DFT results

At the DFT-r2SCAN level, CuClI [P1] (P1 order with 50% unlike pairs) shows a mean density of states in a window of roughly ±0.4 eV centred on EF of 0.502 states/eV per atom.